DFT results

1. Ti3Co2Al3 (No. 189): HSE06 hybrid DFT calculated band gap 0.00 eV
2. L12 ScIr3 (No. 221), at 2 GPa: GGA-PBEsol bulk modulus 284 GPa
3. Mn3Al2Si (No. 65): HSE06 hybrid DFT density of states within about 0.2 eV of the Fermi level 0.429 states/eV per atom, spin polarisation near the Fermi level -38.19 %, largest spin moment on one atom 3.249 μB
4. Mg2LuSbO6 (No. 146): LAK (remark: doubtful: the cell isn't fully relaxed) hole mass (harmonic mean over directions) 2.766 m_e
5. Ir8Li3ZnGe4 (No. 139): GGA-PBEsol lowest optical phonon at the zone centre (negative if imaginary) 76.81 cm⁻¹
6. SiGe (No. 156): DFT-LDA volume 20.6 Å³ per atom
7. Si3Ge6C (No. 160), +1% uniaxial strain along [0001]: r2SCAN meta-GGA lattice constant a 3.819 Å, lattice constant c 47.34 Å, density 4.433 g/cm³, mean distance to the nearest neighbour 2.274 Å, shortest distance from Ge to its first shell of neighbours 2.285 Å, longest distance from Ge to its first shell of neighbours 2.477 Å
8. Cs2NiRhS4 (No. 13): GGA-PBEsol density of states within about 0.4 eV of the Fermi level 0.410 states/eV per atom, spin polarisation near the Fermi level 41.56 %, largest spin moment on one atom 0.590 μB
9. Cr3Au7 (No. 12): MACE-MPA-0 (machine-learned potential) (remark: not the ground state) volume 17.5 Å³ per atom
10. Rb2InBiBr6 (No. 146): DFT-LDA mean electron effective mass 0.43 electron masses
11. Fe2Ga2S5 (No. 194): r2SCAN+rVV10 formation energy -0.60 eV per atom
12. SrHfSb2O8 (No. 164): AM05 (remark: doubtful: it includes the strain energy of another functional's geometry) formation energy -1.97 eV per atom
13. LuYMg6 (P4/mmm): DFT-LDA (remark: doubtful: it includes the strain energy of another functional's geometry) formation energy -0.03 eV per atom
14. KIn2TiCl6 (R3), -2% uniaxial strain along [1-100]: GGA-PBEsol density of states within about 0.2 eV of the Fermi level 0.696 states/eV per atom, spin polarisation near the Fermi level 100 %, largest spin moment on one atom 0.870 μB
15. Sc2In2GaN5 (R3m), at 20 GPa: PET-OMat-S (machine-learned potential) volume 10.8 Å³ per atom
16. Cd3MgO (No. 221): r2SCAN meta-GGA density 6.268 g/cm³, mean distance to the nearest neighbour 2.513 Å, lattice constant a 4.642 Å, mean distance from the Cd site to its 2 nearest neighbours 2.321 Å
17. BaPtO3 (P6322): GGA-PBEsol formation energy -1.60 eV per atom
18. BaGa2SnO6 (P4/mmm): rSCAN density of states within about 0.2 eV of the Fermi level 0.307 states/eV per atom
19. TiSn2Pt2Se10 (P3m1), -1.2% uniaxial strain along [1-100]: r2SCAN+rVV10 volume 23.4 Å³ per atom
20. In3Te2 (No. 166): r2SCAN meta-GGA volume 31.0 Å³ per atom
21. LaGa2 (No. 191): HSE06 hybrid DFT density of states within about 0.2 eV of the Fermi level 0.397 states/eV per atom, mean Fermi velocity 6.248 10⁵ m/s
22. CoRu7 (No. 225): r2SCAN+rVV10 calculated band gap 0.00 eV
23. ZnInSiN3 (No. 9): HSE06 hybrid DFT density 5.859 g/cm³, mean distance to the nearest neighbour 1.845 Å, lattice constant a 9.748 Å, lattice constant b 5.637 Å, lattice constant c 5.164 Å, β of the conventional cell 90.08 °
24. CsKVF2Br4 (I-4m2): HSE06 hybrid DFT net magnetic moment 0.11 μB per atom